{"formula": "molybdenum monoarsenide", "sg": "P-6m2", "case": "-1% uniaxial strain along [0001]", "xc": "rSCAN", "volume [Å³/atom]": 16}
{"formula": "AlSc3Ru2", "sg": "P4/mmm", "xc": "PBEsol+DMFT", "largest lasting moment of a d shell in the paramagnet [μB]": 0.032, "largest instantaneous moment of a d shell [μB]": 1.437, "mass enhancement of the quasiparticles": 1.048}
{"formula": "KSnHI2", "sg": "P21/m", "case": "on the lattice of KSnFI2", "xc": "rVV10", "computed smallest direct gap [eV]": 2.246}
{"formula": "Mn2Fe3", "sg": "C2/m", "xc": "DFT (r2SCAN)", "volume [Å³/atom]": 11}